DFT results

compound, space group, functional, result
C3 Ti2 W2, "R-3m, #166", DFT (r2SCAN), density 10.72 g/cc; decomposition energy (negative if stable) 15 meV/atom; energy of cohesion 7.50 eV per atom; electronic density of states at the Fermi level N(EF) 0.37 per eV per atom
In3 Ti4 Zn1, "P4/mmm, #123", DFT (r2SCAN), volume per atom 18 Å³ per atom
gallium niobate, "C2/m, #12", "Meep, on r2SCAN with the gap of HSE06", flat-lens zone efficiency at λ = 365 nm 64.5 %
Bi2 Sc3 Se1, "P-3m1, #164", "r2SCAN, from the optical spectrum", free-carrier plasma frequency ωp 3.06 eV